Task: estimate the DFT (PBEsol) result for a germanium atom occupying a gallium lattice site (Ge_Ga) (4-fold site) in Ga3Pt4Sr2Si (C222, No. 21) (1 out of 9).
Answer: electronic density of states near the Fermi level (within about 0.4 eV) 0.439 states/eV per atom

Task: estimate the DFT-LDA result for Al12PtIrCo2 (Pm, No. 6).
Answer: electronic density of states near the Fermi level (within about 0.4 eV) 0.616 states/eV per atom, DOS spin polarization near E_F -19.58 % and largest local magnetic moment (spin contribution) 0.893 Bohr magnetons

Q: What does DFT (PBEsol) give for a cadmium atom occupying a calcium lattice site (Cd_Ca) in BiCaBa2O6 (R-3, No. 148) (1 out of 4)?
A: The electronic density of states near the Fermi level (within about 0.4 eV) is 0.815 states/eV per atom.

Task: estimate the DFT (r2SCAN) result for a neutral C vacancy (site 3 of 7) in Hf4Zr4C7N (Cm) (48-atom cell).
Answer: electronic density of states near the Fermi level (within about 0.4 eV) 0.184 states/eV per atom

Task: estimate the r2SCAN+SOC result for a neutral platinum vacancy (V_Pt) in AlPtMo6 (P-4m2, No. 115) (32-atom host supercell).
Answer: electronic density of states near the Fermi level (within about 0.4 eV) 0.696 states/eV per atom

Q: What does DFT (PBEsol) give for Ga substituting for Al in HfFePtAl (F-43m) (1 in 8)?
A: The electronic density of states near the Fermi level (within about 0.4 eV) is 0.504 states/eV per atom, the DOS spin polarization near E_F is 41.36 %, the cell spin magnetic moment is 7.959 Bohr magnetons and the largest local magnetic moment (spin contribution) is 1.111 Bohr magnetons.

Task: estimate the DFT-LDA result for an indium atom occupying a silicon lattice site (In_Si) in IrCrVSi (F-43m, No. 216) (dopant: In, 12.5%).
Answer: electronic density of states near the Fermi level (within about 0.4 eV) 0.631 states/eV per atom

Q: What does DFT (PBEsol) give for a neutral Sn-on-Ag antisite in AgSn5 (Fmmm) (24-atom cell)?
A: The electronic density of states near the Fermi level (within about 0.4 eV) is 0.469 states/eV per atom.

Task: estimate the DFT (PBEsol) result for a lithium atom occupying a nickel lattice site (Li_Ni) (next to 3 Fe, 6 Ni and 3 Pd) in Ni2Pd3CoFe2 (R3m, No. 160) (dopant: Li, 25%).
Answer: electronic density of states near the Fermi level (within about 0.4 eV) 1.005 states/eV per atom, DOS spin polarization near E_F -52.08 %, cell spin magnetic moment 18.04 Bohr magnetons and largest local magnetic moment (spin contribution) 2.819 Bohr magnetons

Q: What does r2SCAN+D3(BJ) give for TiMo3S4Se4 (P3m1) (remark: doubtful: the average over energy may be far from the value at the Fermi level itself, and can even change the other way)?
A: The electronic density of states near the Fermi level (within about 0.4 eV) is 0.119 states/eV per atom.

Q: What does DFT (PBEsol) give for Zr substituting for Sc (site 2 of 3) in Sc3HfC2Sb2 (P3m1) (1 in 12)?
A: The electronic density of states near the Fermi level (within about 0.4 eV) is 0.432 states/eV per atom.

Task: estimate the N12 result for a gallium atom occupying a gold lattice site (Ga_Au) in AuPt3Sr2Si4 (P-4m2, No. 115) (1 out of 4).
Answer: electronic density of states near the Fermi level (within about 0.4 eV) 0.398 states/eV per atom